Calculated properties

## Sn2Ge3Si7 (space group Cm), substitutional arsenic on the germanium site (AsGe) (next to 2 Ge and 2 Si), 1 of 9 replaced
HSE06 hybrid DFT results
computed widest band gap in the vicinity of the Fermi level: 0.512 eV
computed E_gap (HOMO-LUMO): 0.000 eV

## thortveitite (Sc2Si2O7) (space group C2/m), Li substituting for Sc, 1 in 8
HSE06 hybrid DFT results
computed widest band gap in the vicinity of the Fermi level: 4.104 eV
computed E_gap (HOMO-LUMO): 2.067 eV
net μ_spin per cell: 2 μB
maximum local spin moment: 0.613 μB

## BaSrPtO3 (space group C2/m), substitutional selenium on the oxygen site (SeO) (site 2 of 3), 1 of 18 replaced
HSE06 hybrid DFT results
computed widest band gap in the vicinity of the Fermi level: 2.192 eV
computed E_gap (HOMO-LUMO): 2.192 eV

## In3Al4P6As (space group Cm), substitutional germanium on the aluminum site (GeAl) (site 3 of 4), 1 of 12 replaced
HSE06 hybrid DFT results
computed widest band gap in the vicinity of the Fermi level: 1.687 eV
computed E_gap (HOMO-LUMO): 0.000 eV

## Ag4HgGe2S7 (space group Cc), substitutional calcium on the silver site (CaAg) (site 4 of 4), 1 of 8 replaced
HSE06 hybrid DFT results
computed widest band gap in the vicinity of the Fermi level: 1.480 eV
computed E_gap (HOMO-LUMO): 0.000 eV

## stannite-type Cu2HgSnSe4, substitutional silver on the copper site (AgCu), 1 of 8 replaced
B3PW91 results
computed widest band gap in the vicinity of the Fermi level: 0.484 eV
computed E_gap (HOMO-LUMO): 0.484 eV
experiment: undoped Cu2HgSnSe4 (tetragonal, I-42m): band gap 0.17 eV

## La2CdZnAs2O2 (space group P-4m2)
r2SCAN0 results
computed widest band gap in the vicinity of the Fermi level: 2.574 eV
computed E_gap (HOMO-LUMO): 2.574 eV

## BaH4O3 (space group Pmc21), neutral native oxygen interstitial (O(i)), supercell of 32 atoms
TASK results
computed widest band gap in the vicinity of the Fermi level: 5.827 eV
computed E_gap (HOMO-LUMO): 5.827 eV

## In3Ga9Al12Ge2As22 (space group Cm), long dopant–dopant distance
HSE06 hybrid DFT results
remark: doubtful: the run may have ended in a false, metastable or unconverged electronic or spin state
computed widest band gap in the vicinity of the Fermi level: 1.189 eV
computed E_gap (HOMO-LUMO): 0.000 eV

## tetragonal zircon BiVO4 (space group I41/amd), Ru substituting for Bi, 1 in 6
HSE06 hybrid DFT results
computed widest band gap in the vicinity of the Fermi level: 2.448 eV
computed E_gap (HOMO-LUMO): 2.448 eV
net μ_spin per cell: 5 μB
maximum local spin moment: 3.821 μB

## MgGeSn2O6 (space group R3), substitutional indium on the tin site (InSn) (site 1 of 2), 1 of 8 replaced
HSE06 hybrid DFT results
computed widest band gap in the vicinity of the Fermi level: 2.302 eV
computed E_gap (HOMO-LUMO): 0.000 eV
net μ_spin per cell: 1 μB
maximum local spin moment: 0.108 μB

## Zn3Mo2O9 (space group P21/m), P substituting for O (site 5 of 7), 1 in 36
r2SCAN meta-GGA results
remark: doubtful
computed widest band gap in the vicinity of the Fermi level: 1.362 eV

## scandium oxychloride (ScOCl), two-dimensional crystal
HISS results
computed widest band gap in the vicinity of the Fermi level: 6.888 eV
computed E_gap (HOMO-LUMO): 6.888 eV

## Si4C (space group C2), substitutional arsenic on the silicon site (AsSi) (site 4 of 5), 1 of 32 replaced
DFT (PBEsol) results
computed widest band gap in the vicinity of the Fermi level: 0.352 eV
computed E_gap (HOMO-LUMO): 0.000 eV
experiment: Si0.8C0.2 (alloy, amorphous): band gap 2.0 eV (film, plasma-deposited from SiH4 and C2H4)

## CdZnO2 (space group Cm), Ga substituting for Cd (site 4 of 4), 1 in 8
r2SCAN meta-GGA results
computed widest band gap in the vicinity of the Fermi level: 0.254 eV
computed E_gap (HOMO-LUMO): 0.000 eV

## Cd2HfSnO6 (space group R3), neutral oxygen vacancy defect (VO) (site 2 of 2), supercell of 30 atoms
SOGGA results
remark: doubtful: a label or description may not fit the structure that was computed
computed widest band gap in the vicinity of the Fermi level: 1.127 eV
computed E_gap (HOMO-LUMO): 1.127 eV

## Cs2KZrOF5 (space group I4mm)
SOGGA11 results
computed widest band gap in the vicinity of the Fermi level: 5.412 eV
computed E_gap (HOMO-LUMO): 5.412 eV

## InGa3Al2N6 (space group P31m), substitutional phosphorus on the nitrogen site (PN) (next to 1 Al and 3 Ga), 1 of 18 replaced
HSE06 hybrid DFT results
computed widest band gap in the vicinity of the Fermi level: 2.756 eV
computed E_gap (HOMO-LUMO): 2.756 eV

## InAl6P4As3 (space group R3m)
GW (G0W0 from r2SCAN) results
computed widest band gap in the vicinity of the Fermi level: 1.774 eV
computed E_gap (HOMO-LUMO): 1.774 eV

## Cs2NaAsBr6 (space group Fm-3m), neutral copper in an interstitial position (Cu(i)), supercell of 30 atoms
HSE06 hybrid DFT results
remark: doubtful
computed widest band gap in the vicinity of the Fermi level: 1.557 eV

## Cs2MoCl4I2 (space group I4/mmm), neutral Cs vacancy, 36-atom cell
HSE06 hybrid DFT results
remark: doubtful
computed widest band gap in the vicinity of the Fermi level: 0.931 eV

## Pb8S5Se3 (space group Pmm2)
HSE06 hybrid DFT results
computed widest band gap in the vicinity of the Fermi level: 0.807 eV
computed E_gap (HOMO-LUMO): 0.807 eV

## MgHg3Se2Te2 (space group Pmm2)
HSE06 hybrid DFT results
computed widest band gap in the vicinity of the Fermi level: 0.415 eV
computed E_gap (HOMO-LUMO): 0.415 eV

## copper(II) orthovanadate (Cu3V2O8) (space group P21/c)
HSE06 hybrid DFT results
remark: not the ground state; doubtful
computed widest band gap in the vicinity of the Fermi level: 2.585 eV
experiment: Cu3V2O8 (phase not stated): band gap 2.28 eV (hydrothermal synthesis with PVP)